First-principles data

Q: What does RPBE+D3 give for ordered In0.5Al0.5P0.5Sb0.5 (space group R3m, no. 160) (+4.5% equibiaxial strain in (0001))?
A: The cell volume per atom is 29.5 Å^3/atom.

Task: estimate the PBE+U result for ordered Eu5Ru3Ga1.5Al0.5 (space group R3, no. 146).
Answer: enthalpy of formation -0.03 eV/atom